formula; symmetry; theory; average volume per atom [Å3/atom]
Cs2Sr2STe2; C2/m; PET-MAD-S 1.6 (machine-learned potential); 46.3
YHBrI; P6_3mc, No. 186; PET-OMat-S+D3(BJ) (machine-learned potential); 23.7
NiBi2; Pa-3, No. 205; MACE-MPA-0 (machine-learned potential); 23.9
Mn2ZrGe2; I4/mmm, No. 139; DFT (PBEsol); 15.0
TaPtGe; P21/m; r²SCAN+SOC; 16.2
β′-TiNi2Al; -; MACE-MPA-0 (machine-learned potential); 12.7
Cd4S3Te; Cm, No. 8; hybrid DFT (HSE06); 27.7
CaCu2O3; Pmmn, No. 59; SevenNet-0 (machine-learned potential); 12.7